r2SCAN on r2SCAN+rVV10 geometries run on amorphous Hf2Si2O5N2, one H2 molecule, at one cell's bottleneck, centred 1.77 Å from the nearest atom of the undisturbed glass, closest contact H to O 1.83 Å (remark: not checked against measurements; a learned potential made the glass; bonds of the glass change; what the saddle joins is unconfirmed; the barrier is only a lower bound for its path) finished: barrier to permeation (highest point of the easiest path through the glass, relative to the free gas) = 1.82 eV, barrier to diffusion (highest point of the easiest path through the glass, relative to the lowest site) = 1.67 eV
PBE0-D3(BJ) on r2SCAN+rVV10 geometries run on Al3O3N glass, one Ne atom, at one cell's bottleneck, in a ring of 5 Al, 1 N and 4 O atoms, centred 1.07 Å from the nearest atom of the undisturbed glass, closest contact Ne to Al 2.10 Å (remark: not checked against measurements; a learned potential made the glass; bonds of the glass change) finished: barrier to permeation (highest point of the easiest path through the glass, relative to the free gas) = 3.13 eV, barrier to diffusion (highest point of the easiest path through the glass, relative to the lowest site) = 2.36 eV
r2SCAN+rVV10 run on amorphous La2Si2O7, one Ne atom (remark: not checked against measurements; a learned potential made the glass; in some cells the energy may include a settling of the glass, or the top is approximate, as no saddle converged, or the gas only turns or shifts at the saddle) finished: barrier to permeation (highest point of the easiest path through the glass, relative to the free gas, median over 5 cells) = 1.37 eV, barrier to permeation with zero-point energy (highest point of the easiest path through the glass, relative to the free gas, median over 5 cells) = 1.40 eV
PBE0-D3(BJ) on r2SCAN+rVV10 geometries run on ZrSiO4 glass, one Kr atom, at one cell's bottleneck, in a ring of 5 Zr, 4 Si and 9 O atoms, centred 1.84 Å from the nearest atom of the undisturbed glass, closest contact Kr to O 2.63 Å (remark: not checked against measurements; a learned potential made the glass; bonds of the glass change) finished: barrier to permeation (highest point of the easiest path through the glass, relative to the free gas) = 2.18 eV, barrier to diffusion (highest point of the easiest path through the glass, relative to the lowest site) = 1.64 eV